Hf2 Ni4 Si4 Ti1 (Immm) by rev-vdW-DF2 => average DOS within approximately ±0.4 eV of the Fermi level 0.430 states/eV per atom
Y2ScN3 (Immm), (010) surface, 4.8 Å film by MS-PBEl => electron affinity 1.96 eV